First-principles data

crystal, space group, functional, remark, ΔEf [eV/atom]
LiAgP2, C2/m, r2SCAN-L, -, -0.2
cubic NaLiSe (sodium lithium selenide), F-43m, r2SCAN+D3(BJ), -, -1.3
ScNbRh4, F-43m, optPBE-vdW, -, -0.4
InAl3Sb3As, R3m, HSE06, doubtful: it includes the strain energy of another functional's geometry, -0.3
rhombohedral Ag2PbSnCl6 (silver lead tin chloride), R3, r2SCAN+SOC, -, -1.0
CsRbZn2P2, P-3m1, WC, doubtful: it includes the strain energy of another functional's geometry, -0.4
ZnGa2HfN4, I-42m, RPA@r2SCAN, -, -0.8
rhombohedral RbCrSe2 (rubidium chromium selenide), R3m, PET-OMat-S (machine-learned potential), -, -0.7
orthorhombic ordered Cd0.2Zn0.8S0.2Te0.8, Imm2, MACE-MPA-0 (machine-learned potential), -, -0.5
rhombohedral CaRuPb2O6 (calcium ruthenium lead oxide), R-3, PBEsol, -, -1.5
tetragonal intermetallic AgRhPt2Al4, P4mm, PET-OMat-S (machine-learned potential), -, -0.8
cubic intermetallic CrCo3, Pm-3m, PBEsol, doubtful, 0.0
orthorhombic Br3ClPdTl2, Amm2, LDA, -, -0.8
monoclinic Cu2HgSSe2SnTe, Cm, HSE06, -, -0.4
hexagonal intermetallic V4In3, P6/mmm, MACE-MPA-0 (machine-learned potential), not the ground state, 0.5
Y3LuGa2B2, Cm, PBEsol, -, -0.4
rhombohedral intermetallic Ca2LaAl9, R-3m, SCAN, doubtful: it includes the strain energy of another functional's geometry, -0.3
ZrAuIn, P63/mmc, r2SCAN, -, -0.5
monoclinic ordered Hg0.25Zn0.25Cd0.5S0.25Se0.75, Cm, SevenNet-0 (machine-learned potential), -, -0.5
tetragonal intermetallic Ti3AgGa2, P4/mmm, HSE06, -, -0.3
TiPdPtIn, F-43m, PBEsol, -, -0.7
hexagonal Cs3AgTe (cesium silver telluride), P63/m, PBEsol, -, -0.6
hexagonal MoNbS2Se2, P-6m2, PET-OMat-S (machine-learned potential), doubtful: it includes the strain energy of another functional's geometry, -0.8
orthorhombic AgAsO4Zn, Cmcm, MACE-MPA-0+D3(BJ) (machine-learned potential), -, -1.2
tetragonal MgLi2SnTe4 (magnesium lithium tin telluride), I-4, rev-vdW-DF2, -, -0.7
rhombohedral RbAu3Si (rubidium gold silicide), R3m, LDA, -, -0.2
rhombohedral Zr2InN (zirconium indium nitride), R3m, MACE-MPA-0 (machine-learned potential), -, -1.1
orthorhombic intermetallic NbCu2, Immm, PET-MAD-S 1.6 (machine-learned potential), doubtful: it relaxed to a cell whose proportions differ from the given one's by over 8%, 0.1
AuMgBi, P3m1, HSE06, -, -0.2
MgV2S6, C2/m, MS0, doubtful: it includes the strain energy of another functional's geometry, -0.7
MoRu3RhAl3, Amm2, PBEsol, -, -0.6
Rb2SnAs2, Ibam, r2SCAN+rVV10, -, -0.5